Computed values

PET-OMAD-S (machine-learned potential) gives neutral Ti on the Hf site in a sheet of TiHfSSe3 (36-atom supercell, referenced to the pure elements) a formation energy of 0.55 eV.
r2SCAN gives intermetallic Mo2Pd3 (I4/mmm, no. 139) a density of states within about 0.2 eV of the Fermi level of 0.857 states/eV per atom.
HSE06 gives the (010) facet of yttrium bismuth selenide (Y6BiSe5) (C2/m, no. 12) (t_film = 6.1 Å) (remark: doubtful: it includes the strain energy of another functional's geometry) a surface energy of 0.91 J/m².
HSE06 predicts that Zn5Cd3S4Te4 (P3m1, no. 156) has a calculated widest gap near the Fermi level of 0.635 eV and a calculated gap between filled and empty levels of 0.635 eV.
r2SCAN predicts that a neutral Al vacancy (site 2 of 10) in intermetallic CoAl5 (P3m1, no. 156) (periodic cell with 48 atoms) has a density of states within about 0.4 eV of the Fermi level of 0.410 states/eV per atom, a spin polarisation near the Fermi level of -16.00 %, a net spin moment of the cell of 7.661 μB and a largest spin moment on one atom of 1.376 μB.
LDA gives Fe replacing Cu in wurtzite-stannite copper zinc silicon selenide (substituted fraction x = 1/8) a net spin moment of the cell of 3.075 μB and a largest spin moment on one atom of 2.620 μB.
SevenNet-l3i5 (machine-learned potential) gives intermetallic NbPtAu (Cmcm, no. 63) a formation energy of -0.45 eV per atom.
HISS predicts that the (10-10) facet of strontium silver copper antimonide (SrAgCu2Sb2) (P-3m1, no. 164) (t_film = 15.2 Å) has a density of states within about 0.2 eV of the Fermi level of 0.342 states/eV per atom.
PBEsol predicts that the (11-20) surface of NiGeO3 (R-3) (9.9 Å film) has an ionization energy of 6.33 eV.
MACE-MPA-0 (machine-learned potential) gives MgHf2Ti3Ni6 (Immm) a volume of 14.7 Å³ per atom.
PBEsol gives scandium rhenium oxide (Sc6ReO12) (R-3, no. 148) a magnetic moment of 0.05 μB per atom.
rVV10 gives Cd replacing Si in orthorhombic silicon diselenide (substituted fraction x = 1/12) (remark: doubtful: the moment doesn't fit the electron count, so bands are partly filled on this k-mesh) a net spin moment of the cell of 1.744 μB and a largest spin moment on one atom of 0.152 μB.